{"compound": "Ba2UMoO6", "space_group": "Fm-3m", "method": "r2SCAN+U", "effective mass of electrons [m0]": 1.70}
{"compound": "tetragonal ordered Mg0.75Cd0.25Te", "space_group": "P-4m2", "method": "r2SCAN+rVV10", "effective mass of electrons [m0]": 0.19}
{"compound": "KF·4H2O", "space_group": "P21/c", "method": "r2SCAN+rVV10", "effective mass of electrons [m0]": 0.58}
{"compound": "RbGaCr2O8", "space_group": "C2/m", "method": "r²SCAN", "effective mass of electrons [m0]": 4.20}
{"compound": "monoclinic Pb2BrF3", "space_group": "C2/m", "method": "r²SCAN", "effective mass of electrons [m0]": 0.69}
{"compound": "monoclinic calcium magnesium aluminum nitride CaMg2Al2N4", "space_group": "Cm", "method": "r²SCAN", "effective mass of electrons [m0]": 0.33}
{"compound": "triclinic bismuth zinc chromium oxide Bi2ZnCrO6", "space_group": "P1", "method": "r2SCAN+U", "effective mass of electrons [m0]": 2.70}
{"compound": "SrLaMnWO6", "space_group": "I-4", "method": "r2SCAN+U", "effective mass of electrons [m0]": 2.90}
{"compound": "trigonal actinium bismuth titanium oxide AcBiTiO6", "space_group": "P-31c", "method": "r²SCAN", "effective mass of electrons [m0]": 0.78}
{"compound": "C12H13NO3S", "space_group": "P21", "method": "r2SCAN+rVV10", "effective mass of electrons [m0]": 6.60}
{"compound": "triclinic AgNi(SO4)2", "space_group": "P-1", "method": "r2SCAN+U", "effective mass of electrons [m0]": 12.00}
{"compound": "hexagonal chromium diselenide", "space_group": "P6_3/mmc", "method": "r2SCAN+rVV10", "effective mass of electrons [m0]": 1.50}
{"compound": "Na3Nd2TbS6", "space_group": "C2/m", "method": "r²SCAN", "effective mass of electrons [m0]": 0.55}
{"compound": "monoclinic C13H23BrO", "space_group": "P2_1", "method": "r2SCAN+rVV10", "effective mass of electrons [m0]": 2.00}
{"compound": "cubic lead diselenide", "space_group": "Pa-3", "method": "r2SCAN+rVV10", "effective mass of electrons [m0]": 0.85}
{"compound": "monoclinic cesium silver plutonium bromide CsAgPuBr5", "space_group": "C2/c", "method": "r2SCAN+rVV10", "effective mass of electrons [m0]": 28.00}
{"compound": "monoclinic cesium neptunium vanadium selenide Cs2Np2VSe6", "space_group": "C2/m", "method": "r2SCAN+rVV10", "effective mass of electrons [m0]": 9.90}
{"compound": "tetragonal cesium rubidium vanadium selenide CsRb2VSe4", "space_group": "I-42m", "method": "r2SCAN+rVV10", "effective mass of electrons [m0]": 1.30}
{"compound": "Na5TaS4Cl2", "space_group": "Amm2", "method": "r2SCAN+rVV10", "effective mass of electrons [m0]": 1.60}
{"compound": "tetragonal Na4MnCl6F", "space_group": "I-4m2", "method": "r2SCAN+U+rVV10", "effective mass of electrons [m0]": 3.20}
{"compound": "rhombohedral magnesium tantalum tungsten oxide Mg2TaWO6", "space_group": "R3", "method": "r2SCAN+U", "effective mass of electrons [m0]": 6.80}
{"compound": "rhombohedral barium vanadium selenide Ba3V2Se8", "space_group": "R-3m", "method": "r2SCAN+rVV10", "effective mass of electrons [m0]": 2.50}
{"compound": "Ga2SnI6", "space_group": "R3", "method": "r2SCAN+rVV10", "effective mass of electrons [m0]": 0.98}
{"compound": "Cs2NaRuCl6", "space_group": "P-3m1", "method": "r2SCAN+rVV10", "effective mass of electrons [m0]": 12.00}
{"compound": "orthorhombic strontium copper plutonium selenide SrCuPuSe3", "space_group": "Cmcm", "method": "r2SCAN+rVV10", "effective mass of electrons [m0]": 6.00}
{"compound": "hexagonal potassium cadmium telluride K6CdTe4", "space_group": "P6_3mc", "method": "r2SCAN+rVV10", "effective mass of electrons [m0]": 0.32}
{"compound": "triclinic C12H12BIN2O3", "space_group": "P-1", "method": "r2SCAN+rVV10", "effective mass of electrons [m0]": 3.60}
{"compound": "triclinic C4H11NO6P2", "space_group": "P-1", "method": "r2SCAN+rVV10", "effective mass of electrons [m0]": 0.92}
{"compound": "C11H10BrN3O", "space_group": "P-1", "method": "r2SCAN+rVV10", "effective mass of electrons [m0]": 6.80}
{"compound": "monoclinic cesium sodium copper arsenide CsNaCuAs", "space_group": "P2_1/m", "method": "r2SCAN+rVV10", "effective mass of electrons [m0]": 0.26}
{"compound": "rhombohedral Li3Cr3SiO8", "space_group": "R-3m", "method": "r2SCAN+U", "effective mass of electrons [m0]": 2.50}
{"compound": "NaLiHSiB3O8", "space_group": "P21/c", "method": "r²SCAN", "effective mass of electrons [m0]": 0.61}